## bare a-InGaZnO4, O atom (bonded to C, and to Zn of the surface) of intact adsorbed W(CO)6, θ = 0.86 nm⁻²
r²SCAN ΔSCF on r²SCAN+rVV10 geometries results
remark: its lab check passed, but had no case like this; one small patch, and a learned potential made the glass; a bond of the surface opens
O 1s binding energy (referenced to the vacuum level of the adsorbate-free surface, calibrated to one measured line): 537.71 eV
O 1s relative binding energy (substrate line set to zero): 1.67 eV
initial-state contribution to the O 1s core-level shift relative to the substrate peak: 1.16 eV
final-state (screening) contribution to the O 1s binding energy shift from the substrate line: 0.51 eV

## amorphous SiO2 with 4.1 OH per nm², surface O atom (bonded to Si, and to Ga of the adsorbate; level with the adsorbate-free surface's top heavy atom; one of 2 alike) beside the adsorbed product of the step O-H* + O-GaEt2* → (O)2GaEt* + C2H6 (earlier: GaEt3 binds at O-H and loses Et as C2H6), coverage 0.69 per nm²
r²SCAN ΔSCF on r²SCAN+rVV10 geometries results
remark: its lab check passed, but had no case like this; one small patch, and a learned potential made the glass; the surface is metastable, as it has a lower form; the product may have lower forms
O 1s binding energy (referenced to the vacuum level of the adsorbate-free surface, calibrated to one measured line): 537.27 eV
O 1s relative binding energy (substrate line set to zero): -0.93 eV
initial-state contribution to the O 1s core-level shift relative to the substrate peak: -0.69 eV
final-state (screening) contribution to the O 1s binding energy shift from the substrate line: -0.24 eV

## fluorinated m-HfO2(-111) at a coverage of 18.3 F atoms nm⁻², O atom (bonded to H and C, and to Hf of the surface; donating an H bond to F) of intact adsorbed iPrOH, θ = 0.76 nm⁻²
HSE06 ΔSCF on r²SCAN+rVV10 geometries results
remark: its lab check passed, but had no case like this; the surface is metastable, as it has a lower form; a bond of the surface opens
O 1s binding energy (referenced to the vacuum level of the adsorbate-free surface, calibrated to one measured line): 539.61 eV
O 1s relative binding energy (substrate line set to zero): 1.66 eV

## pristine Ir(111), O atom (bonded to Mo, and to Ir of the surface) of intact adsorbed MoO2Cl2, θ = 0.98 nm⁻²
PBEsol ΔSCF on r²SCAN+rVV10 geometries results
remark: its lab check passed, but had no case like this; partly dissociated, with a bond stretched by over 18%; at best metastable, as a reacted form is lower
O 1s core-level binding energy (CLBE, Fermi-level reference, aligned to one measured peak): 529.90 eV

## pristine Rh(111), O atom (bonded to 3 Rh of the surface) of reacted H2O2 (split into O (on Rh) and H2O (on Rh)), θ = 1.01 nm⁻²
r²SCAN ΔSCF on r²SCAN+rVV10 geometries results
remark: other products may be lower
O 1s core-level binding energy (CLBE, Fermi-level reference, aligned to one measured peak): 530.02 eV

## non-crystalline Al2O3 carrying 7.2 OH per nm² of surface, O atom (bonded to C, and to Al of the surface) of intact adsorbed benzaldehyde, θ = 0.90 nm⁻²
HSE06 ΔSCF on r²SCAN+rVV10 geometries results
remark: its lab check passed, but had no case like this; one small patch, and a learned potential made the glass; the surface is metastable, as it has a lower form; less sure, as electrons probably drifted into a level that the hole pulls down
O 1s binding energy (referenced to the vacuum level of the adsorbate-free surface, calibrated to one measured line): 538.01 eV
O 1s relative binding energy (substrate line set to zero): 2.02 eV

## Si(111) surface with each topmost Si atom capped by one OH, surface O atom (bonded to H and Si, and to Hf of the adsorbate; 0.1 Å below the adsorbate-free surface's top heavy atom; one of 2 alike) beside the adsorbed product of the step O-H* + HfCl4 → O-HfCl3* + HCl, θ = 0.87 nm⁻²
r²SCAN ΔSCF on r²SCAN+rVV10 geometries results
remark: its lab check passed, but had no case like this; an idealized termination; the product may have lower forms
O 1s binding energy (referenced to the vacuum level of the adsorbate-free surface, calibrated to one measured line): 537.21 eV

## bare Cu(111), O atom (in MoO2; bonded to Mo) of the adsorbed product of the step MoO2Cl* → MoO2* + Cl* (earlier: MoO2Cl2 dissociates at its bond to Cl), coverage 1.14 per nm²
PBEsol ΔSCF on r²SCAN+rVV10 geometries results
remark: its lab check passed, but had no case like this; the product may have lower forms
O 1s core-level binding energy (CLBE, Fermi-level reference, aligned to one measured peak): 529.39 eV

## SiO2 on GaN(1-100), mean line of the regular O atoms inside the amorphous SiO2 in a stack
PBEsol ΔSCF on HSE06 geometries results
remark: one small model of the interface
O 1s core-level binding energy with respect to the valence band maximum of GaN, calibrated against one experimental line: 530.69 eV

## half-monolayer (2×1) phase of O in triply coordinated sites on Mo(110), O atom (bonded to C, and to Mo of the surface) of intact adsorbed CoCp(CO)2, θ = 0.89 nm⁻²
PBEsol ΔSCF on r²SCAN+rVV10 geometries results
remark: its lab check passed, but had no case like this
O 1s core-level binding energy (CLBE, Fermi-level reference, aligned to one measured peak): 531.44 eV

## H/4H-SiC(0001) (1 ML, atop Si), O atom (in HO2; bonded to H and O) of reacted O3 (split into OH (with H from the slab, on Si) and HO2 (with H from the slab, on Si)), θ = 1.02 nm⁻²
PBEsol ΔSCF on r²SCAN+rVV10 geometries results
remark: other products may be lower; less sure, as electrons probably drifted into a level that the hole pulls down
O 1s binding energy (referenced to the vacuum level of the adsorbate-free surface, calibrated to one measured line): 538.63 eV

## clean (001)-oriented C54 TiSi2 surface, O atom (in CO; bonded to C, and to Ti of the surface) of reacted CoCp(CO)2 (split into C5H5Co (on Si and Ti), CO (on Ti) and CO (on Si and Ti)), θ = 0.64 nm⁻²
r²SCAN ΔSCF on r²SCAN+rVV10 geometries results
remark: its lab check passed, but had no case like this; the thin slab distorts; the surface is metastable, as it has a lower form; other products may be lower
O 1s core-level binding energy (CLBE, Fermi-level reference, aligned to one measured peak): 530.57 eV

## monoclinic HfO2(010) between TiN(001) electrodes with 3.7 more O per nm², O atom (bonded to 1 Ti at 1.82 Å and 1 Hf at 1.95 Å with an angle of 119°; 1.9 Å into the monoclinic HfO2(010) from the electrode's outer plane) in a stack
r²SCAN ΔSCF results
remark: atoms' shifts narrowly missed their lab check; one small model of the interface; the oxide's binding energies are probably too high
O 1s core-electron binding energy (CEBE) from the Fermi level, with one-line calibration to experiment: 529.97 eV

## (0001)-oriented wurtzite-phase ZnO, surface-hydroxylated to 5.6 bridging OH groups/nm², surface O atom (bonded to 3 Zn, and to Zn of the adsorbate; level with the adsorbate-free surface's top heavy atom) beside the adsorbed product of the step O-H* + ZnEt2 → O-ZnEt* + C2H6, θ = 0.92 nm⁻²
HSE06 ΔSCF on r²SCAN+rVV10 geometries results
remark: its lab check passed, but had no case like this; the slab has an unscreened polarization field; the slab's own field lowers the top's lines by roughly 0.2 eV against the substrate's; the product may have lower forms
O 1s binding energy (referenced to the vacuum level of the adsorbate-free surface, calibrated to one measured line): 532.46 eV
O 1s relative binding energy (substrate line set to zero): -0.66 eV

## β-Si3N4(0001) with 6.0 F and 6.0 NH per nm², O atom (in C4H12HfO4; bonded to C and Hf; one of 2 alike) of reacted Hf(OMe)4 (turned into C4H12FHfO4 (with F from the slab, on Si)), coverage 0.67 per nm²
PBEsol ΔSCF on r²SCAN+rVV10 geometries results
remark: its lab check passed, but had no case like this; other products may be lower
O 1s binding energy (referenced to the vacuum level of the adsorbate-free surface, calibrated to one measured line): 536.30 eV

## TiN(001)/monoclinic ZrO2(010)/TiN(001) capacitor with excess oxygen (5.5 atoms/nm²), O atom (bonded to 4 Zr at 2.20 to 2.23 Å; 4.4 Å into the monoclinic ZrO2(010) from the electrode's outer plane) in a stack
LAK ΔSCF on r²SCAN geometries results
remark: atoms' shifts narrowly missed their lab check; one small model of the interface; the oxide's binding energies are probably too high
O 1s core-electron binding energy (CEBE) from the Fermi level, with one-line calibration to experiment: 530.52 eV